Computed values

Q: What does r2SCAN on HSE06 geometries give for Cl on O's site next to Ga on Zr's site in monoclinic ZrO2 (P21/c) (charge +1, spin 1/2, on the O site with 3 Zr at a mean 2.09 Å, about C1 symmetry, nucleus: Zr with 7 O at 2.06 to 2.37 Å, 2.11 Å from the atom with the most spin) (remark: this charge is never the stable one)?
A: The ⁹¹Zr quadrupole coupling constant CQ is -33.4 MHz and the spin-up minus spin-down electron count in the atom's Voronoi cell is -0.007 electrons.

Task: estimate the r2SCAN on HSE06 geometries result for substitutional Rh on the Hf site (RhHf) in HfZrO4 (hafnium zirconate) (Pc, No. 7) (polar orthorhombic phase, Hf and Zr in alternate (001) planes, charge +1, spin 1, about C1 symmetry, nucleus: Zr with 7 O at 2.06 to 2.28 Å, 3.64 Å from the atom with the most spin) (remark: not checked against measurements; the sign means little, as η is near 1).
Answer: ⁹¹Zr quadrupole coupling constant CQ 16.1 MHz